Computed values

formula & space group & system & theory & VBM depth below vacuum [eV] \\
\hline
CdGeN2 & P3m1 & (11-20) surface, 6.6 Å film & PBEsol & 5.19 \\
orthorhombic AuCsO (100) & Cmcm, orthorhombic & 8.7-Å-thick slab & PBEsol & 2.97 \\
tetragonal ordered Sc$_{0.5}$In$_{0.5}$N (110) & P4/mmm, tetragonal & 9.0-Å-thick slab & HSE06 & 4.20 \\
alpha-quartz GeO$_2$ (0001) & - & 11.4-Å-thick slab & HSE06@PBE & 9.73 \\